low quartz (SiO2), O-site vacancy adjacent to a Zr-for-Si substitution, charge +1, spin 1/2, about C1 symmetry, nucleus: O with 2 Si at 1.59 to 1.64 Å, 1.59 Å from the atom with the most spin / r2SCAN on HSE06 geometries (remark: this charge is never the stable one) / ¹⁷O nuclear quadrupole coupling e²Qq/h -4.88 MHz / local spin population from Voronoi analysis 0.064 electrons
rutile (TiO2), Fe-for-Ti substitution, charge +2, spin 2, about Cs symmetry, nucleus: O with 1 Fe at 1.76 Å and 2 Ti at 2.08 to 2.18 Å, 1.76 Å from the atom with the most spin, mean of 2 alike / r2SCAN on HSE06 geometries / ¹⁷O nuclear quadrupole coupling e²Qq/h -4.47 MHz / local spin population from Voronoi analysis 0.282 electrons
m-ZrO2, zirconium–oxygen divacancy, charge -1, spin 1/2, on the O site with 3 Zr at a mean 2.09 Å, about C1 symmetry, nucleus: O with 4 Zr at 2.16 to 2.29 Å, 2.76 Å from the atom with the most spin / r2SCAN on HSE06 geometries (remark: this charge is never the stable one) / ¹⁷O nuclear quadrupole coupling e²Qq/h -0.83 MHz / local spin population from Voronoi analysis 0.021 electrons
periclase (MgO), O-site vacancy, charge +1, spin 1/2, about Oh symmetry, nucleus: O with 6 Mg at 2.09 to 2.11 Å, 4.65 Å from the atom with the most spin, mean of 12 alike / r2SCAN on HSE06 geometries / ¹⁷O nuclear quadrupole coupling e²Qq/h -0.07 MHz / local spin population from Voronoi analysis 0.001 electrons
corundum (Al2O3), H interstitial adjacent to a N-for-O substitution, charge -1, spin 1/2, about C1 symmetry, nucleus: O with 4 Al at 1.85 to 1.94 Å and 1 H at 2.03 Å, 2.03 Å from the atom with the most spin / r2SCAN on HSE06 geometries (remark: this charge is never the stable one) / ¹⁷O nuclear quadrupole coupling e²Qq/h 2.10 MHz / local spin population from Voronoi analysis 0.051 electrons
β-Ga2O3 (#12), N-for-O substitution adjacent to a N-for-O substitution, charge -1, spin 1/2, on the O site with 3 Ga at a mean 1.87 Å and the O site with 3 Ga at a mean 1.87 Å, about C2h symmetry, nucleus: O with 4 Ga at 1.88 to 2.15 Å, 2.88 Å from the atom with the most spin, mean of 4 alike / PBEsol on HSE06 geometries (remark: this charge is never the stable one; the sign means little, as η is near 1) / ¹⁷O nuclear quadrupole coupling e²Qq/h -2.09 MHz
monoclinic HfO2 (#14), F interstitial adjacent to a F-for-O substitution, charge +1, spin 1/2, on the O site with 3 Hf at a mean 2.08 Å, about C1 symmetry, nucleus: O with 1 F at 2.13 Å, 3 Hf at 2.16 to 2.22 Å and 1 O at 2.22 Å, with the most spin / r2SCAN on HSE06 geometries (remark: a lower, rearranged state exists) / ¹⁷O nuclear quadrupole coupling e²Qq/h -10.3 MHz / local spin population from Voronoi analysis 0.662 electrons
monoclinic InGaZnO4 (#10), Pt-for-Ga substitution, Ga and Zn ordered in rows, charge +2, spin 1/2, about C1 symmetry, nucleus: O with 1 Pt at 1.91 Å, 1 Ga at 1.93 Å and 1 Zn at 2.13 Å, 1.91 Å from the atom with the most spin / r2SCAN on HSE06 geometries / ¹⁷O nuclear quadrupole coupling e²Qq/h 9.56 MHz / local spin population from Voronoi analysis 0.126 electrons
HfSiO4 (I41/amd), N on O's site next to a vacancy of O, charge +2, spin 1/2, about Cs symmetry, nucleus: O with 1 Si at 1.63 Å and 2 Hf at 2.12 to 2.30 Å, 2.71 Å from the atom with the most spin, mean of 2 alike / HSE06 (remark: the sign means little, as η is near 1) / ¹⁷O nuclear quadrupole coupling e²Qq/h -2.79 MHz / quadrupolar asymmetry parameter η_Q 0.90
wurtzite ZnO (P63mc), Al on Zn's site next to a vacancy of Zn, charge 0, spin 1/2, about C1 symmetry, nucleus: O with 3 Zn at 2.00 to 2.01 Å, with the most spin / r2SCAN on HSE06 geometries / ¹⁷O nuclear quadrupole coupling e²Qq/h -6.61 MHz / local spin population from Voronoi analysis 0.558 electrons